First-principles data

## orthorhombic ZrMoSi (space group Pnma, no. 62), (100) surface plane, 6.9 Å film
HSE06 hybrid DFT results
remark: doubtful: it includes the strain energy of another functional's geometry
surface energy: 3.1 J/m²

## trigonal In3PAs2 (space group P-3m1, no. 164), (10-10) surface plane, 13.7 Å film
HSE06 hybrid DFT results
work function: 4.6 eV

## monoclinic PbBiO2F (space group P2_1/m, no. 11), (010) surface plane, 7.7 Å film
r2SCAN+rVV10 results
electron affinity: 2.0 eV

## rhombohedral CaTlInPbBr6 (space group R3, no. 146)
DFT-LDA results
remark: doubtful
electron effective mass: 1.13 electron masses

## orthorhombic Zr10Cu4InGa (space group Cmmm, no. 65)
vdW-DF2 results
remark: doubtful: it includes the strain energy of another functional's geometry
formation energy: -0.1 eV per atom

## rhombohedral MgHfAs2 (space group R3m, no. 160), (11-20) surface plane, 9.5 Å film
BEEF-vdW results
work function: 4.7 eV

## trigonal CdZnS2 (space group P3m1, no. 156)
GGA-PBEsol results
highest zone-centre vibration of the computed cell: 325.2 cm⁻¹

## tetragonal PrZnSbO (space group P4/nmm, no. 129)
MS1 results
largest spin moment on one atom: 1.955 μB

## tetragonal YBiV2O8 (space group I-4m2, no. 119), H incorporated on the O sublattice (H(O)) (site 2 of 2), 12.5% H
r2SCAN meta-GGA results
net spin moment of the cell: 1 μB

## hexagonal stannous bromide (SnBr2) (space group P6_3/m, no. 176), (10-11) surface plane, 8.1 Å film
DFT-LDA results
ionization energy: 6.6 eV

## Cu2InAlO4 (space group Pmma), neutral In interstitial, 32-atom cell
HSE06 hybrid DFT results
calculated widest gap near the Fermi level: 0.566 eV
calculated gap between filled and empty levels: 0.000 eV

## rhombohedral BaSrBi2NiTe2O12 (space group R3, no. 146)
GGA-PBEsol results
volume: 13 Å³ per atom

## monoclinic Ga3BN2As2 (space group Cm, no. 8), neutral antisite N on the B sublattice (N(B)), 32-atom cell
mBEEF results
density of states within about 0.4 eV of the Fermi level: 0.090 states/eV per atom

## orthorhombic YMnGe (space group Pnma, no. 62), Mo incorporated on the Mn sublattice (Mo(Mn)), 1 in 8
vdW-DF-C09 results
density of states within about 0.4 eV of the Fermi level: 0.806 states/eV per atom
spin polarisation near the Fermi level: -6.93 %
net spin moment of the cell: 2.159 μB
largest spin moment on one atom: 2.985 μB

## orthorhombic BiAlO3 (space group Pcca, no. 54), (001) surface plane, 19.6 Å film
HISS+SOC results
electron affinity: 3.6 eV

## IrRhNi2Al4 (space group P4/mmm), (110) surface, 4.1 Å film
r2SCAN meta-GGA results
work function: 4.9 eV

## Y3Sc3RuBi2 (space group P31m), Pb substituting for Bi, 1 in 6
HSE06 hybrid DFT results
substitution energy: 0.5 eV

## La3BiSe2 (space group P-3m1), (10-10) surface, 3.8 Å film
r2SCAN+D3(BJ)-ATM results
work function: 3.9 eV

## Bi2O2Te (space group I4/mmm)
SOGGA results
calculated gap between filled and empty levels: 0.000 eV

## rock salt zirconium monocarbide (space group Fm-3m, no. 225), Sb incorporated on the Zr sublattice (Sb(Zr)), 1 in 16
HSE06 hybrid DFT results
remark: doubtful: it includes the strain energy of another functional's geometry
substitution energy: 6.6 eV

## rhombohedral V3Cr4 (space group R3m, no. 160), (11-20) surface plane, 8.1 Å film
r2SCAN meta-GGA results
density of states within about 0.2 eV of the Fermi level: 0.923 states/eV per atom

## TiPd2 (space group I4/mmm), Nb substituting for Pd, 1 in 18
HSE06 hybrid DFT results
density of states within about 0.4 eV of the Fermi level: 0.498 states/eV per atom

## tetragonal ZrIr2Cu (space group P4/mmm, no. 123), neutral vacant Cu site (Va(Cu)), 32-atom cell
HISS results
density of states within about 0.4 eV of the Fermi level: 0.556 states/eV per atom

## tetragonal Ti5Fe4Rh (space group P4/mmm, no. 123), (110) surface plane, 4.2 Å film
GGA-PBEsol results
calculated band gap: 0.0 eV

## Sr3ZrAl2O9 (space group P-3m1), Sn substituting for Al, 1 in 4
HSE06 hybrid DFT results
substitution energy: 1.5 eV

## tetragonal gallium sesquisulfide (Ga2S3) (space group I4_1md, no. 109)
vdW-DF-cx results
calculated band gap: 2.5 eV
expt.: Ga2S3 (α, monoclinic, Cc): optical gap = 3.44 eV

## beta-UCdO4, (010) surface plane, 14.1 Å film
r2SCAN meta-GGA results
ionization energy: 7.1 eV

## trigonal CdZn5Se4TeS (space group P3, no. 143)
Stillinger-Weber (force field) results
transverse speed of sound in a polycrystal: 2.492 km/s
elastic Debye temperature: 287.3 K

## Rb4GaI5 (space group I4), (100) surface, 22.5 Å film
rev-vdW-DF2 results
electron affinity: 2.0 eV

## tetragonal SrMgZnGa2 (space group I-4m2, no. 119), (100) surface plane, 4.4 Å film
r2SCAN+D3(BJ)-ATM results
remark: doubtful
density of states within about 0.2 eV of the Fermi level: 0.402 states/eV per atom

## BaSrCoVO6 (space group F-43m)
GGA-PBEsol results
density: 6.426 g/cm³
mean distance to the nearest neighbour: 2.059 Å
lattice constant a: 7.636 Å
mean distance from Sr to its 12 nearest neighbours: 2.700 Å
mean distance from Ba to its 12 nearest neighbours: 2.700 Å

## ZrSe2I2 (space group C2/m), sheet, 3 layers
PET-MAD-S 1.6+D3(BJ) (machine-learned potential) results
cleavage energy: 0.3 J/m²